Calculated properties

The band of the antisymmetric Si-C stretch of CH3 bonded to Si (mixed with the motion of the slab's own bonds; rock of CH3 bonded to Si; 2 modes per cell) at the reacting site before the step O-SiMe3* + HfCl4 → O-HfCl3* + SiMe3Cl (earlier: SiMe3(NMe2) binds at O-H and loses NMe2 as HNMe2) on hydroxylated (101) face of α-cristobalite SiO2 with 4.9 OH nm⁻² present as single silanols (1.6 nm² cell) was studied in r²SCAN+rVV10, where its mean length of the stretching bonds equals 1.859 Å and its Cartesian force constant between the bond's two atoms (along the bond) equals 15.3 eV/Å². The band of the symmetric N-H stretch of hydrogen-bonded NH2 bonded to Si (one mode per cell) at the reacting site after the step N-H* + HfCl4 → N-HfCl3* + HCl on amorphous Si3N4 with 4.3 NH2 and 4.3 NH per nm² (1.2 nm² cell) was studied in DFT-PBEsol (remark: one small patch, and a learned potential made the glass; the product may have lower forms), where its mean length of the stretching bonds equals 1.025 Å. The band of the Ga-O stretch of O bonded to Ga and Mo (mixed with the Mo-O stretch of O bonded to Ga and Mo; one mode per cell) at the reacting site after the step O-H* + MoO2Cl2 → O-MoO2Cl* + HCl on a-InGaZnO4 surface at a coverage of 6.9 OH/nm² (1.2 nm² cell) was studied in DFT-PBEsol (remark: one small patch, and a learned potential made the glass; the product may have lower forms), where its mean length of the stretching bonds equals 1.829 Å. Within DFT-PBEsol, the band of the symmetric C-H stretch of CH3 bonded to three Ru (one mode per cell) at the reacting site after the step OMe* → O* + CH3* (earlier: OMe is adsorbed alone) on bare ruthenium (0001) substrate (1.0 nm² cell) (remark: the product may have lower forms) is found to have a mean length of the stretching bonds of 1.133 Å. Within DFT-PBEsol, the band of the Sn-O stretch of O bonded to Hf and two Sn (mixed with the skeletal bend at Hf bonded to three Cl and three O; skeletal bend at Sn bonded to six O; one mode per cell) at the reacting site after the step HfCl4 → HfCl3* + Cl* on rutile-phase SnO2(110), clean (1.3 nm² cell) (remark: the product may have lower forms) is found to have a mean length of the stretching bonds of 2.132 Å. The band of the O-H stretch of weakly hydrogen-bonded OH bonded to Hf and two La (one mode per cell) at the reacting site before the step O-H* + O-HfCl3* → (O)2HfCl2* + HCl (earlier: HfCl4 binds at O-H and loses Cl as HCl) on (0001)-oriented hexagonal La2O3 with a hydroxylated surface (OH coverage: 10.0 nm⁻²) (1.2 nm² cell) was studied in r²SCAN+rVV10 (remark: one of several forms of this termination), where its mean length of the stretching bonds equals 0.969 Å, its Cartesian force constant between the bond's two atoms (along the bond) equals 46.4 eV/Å² and its hydrogen-bond length from H to Cl equals 2.63 Å. The band of the C-H stretch of CH bonded to two C (4 modes per cell) at the reacting site after the step Si-H* + CoCp2 → Si-C5H5* + CoH(C5H5) on (2×1)-reconstructed Si(100) surface with each dimer atom capped by a single H (1.2 nm² cell) was studied in rev-vdW-DF2 (remark: the product may have lower forms), where its mean length of the stretching bonds equals 1.091 Å. Within HSE06-D3(BJ), the band of the Al-O stretch of OH bonded to two Al (one mode per cell) at the reacting site after the step O-H* + SiMe3Cl → O-SiMe3* + HCl on hydroxylated (0001) surface of α-Al2O3 at a bridging OH coverage of 15.3 nm⁻² (1.4 nm² cell) (remark: the product may have lower forms) is found to have a mean length of the stretching bonds of 1.805 Å. The band of the antisymmetric Hf-N stretch of N bonded to two C and Hf (mixed with the rock of CH3 bonded to N; symmetric N-C stretch of CH3 bonded to N; 2 modes per cell) at the reacting site after the step Ge-H* + Hf(NMe2)4 → Ge-Hf(NMe2)3* + HNMe2 on Ge(111) with each topmost Ge atom capped by a single H (1.2 nm² cell) was studied in r²SCAN+rVV10 (remark: the product may have lower forms), where its mean length of the stretching bonds equals 2.008 Å, its Cartesian force constant between the bond's two atoms (along the bond) equals 20.0 eV/Å² and its share of the named motion in the band equals 48 %. The band of the Mo-O stretch of O bonded to Mo (one mode per cell) at the reacting site after the step N-H* + MoO2Cl2 → N-MoO2Cl* + HCl on aminated monoclinic-phase HfO2(001) surface with 3.8 nm⁻² bridging NH2 plus 3.8 nm⁻² bridging OH (1.1 nm² cell) was studied in rev-vdW-DF2 (remark: the product may have lower forms), where its mean length of the stretching bonds equals 1.691 Å. The band of the antisymmetric Rh-C stretch of C bonded to O and three Rh (mixed with the skeletal bend at C bonded to O and three Rh; skeletal bend at Rh bonded to C and 9 Rh; 2 modes per cell) at the reacting site after the step CoCp(CO)2 → Co(C5H5)(CO)* + CO* on bare rhodium (111) substrate (1.0 nm² cell) was studied in DFT-PBEsol (remark: the product may have lower forms), where its mean length of the stretching bonds equals 2.057 Å. The band of the Si-C stretch of CH3 bonded to Si (mixed with the wag of SiH2 bonded to C and Si; one mode per cell) at the reacting site after the step SiH3CH3(g) → SiH2CH3* + H* (at the two atoms of one dimer (bare Si and bare Si)) on clean Si0.5Ge0.5(001)-2×1 (2.5 nm² cell) was studied in rev-vdW-DF2 (remark: the product may have lower forms), where its mean length of the stretching bonds equals 1.884 Å.